Simulation summary

[HSE] BiCu3Mg2O6 in C2/m: energy of formation = -1.4 eV/atom
[r²SCAN] CsBa7Ir12O36(O2) in P1: energy of formation = -1.5 eV/atom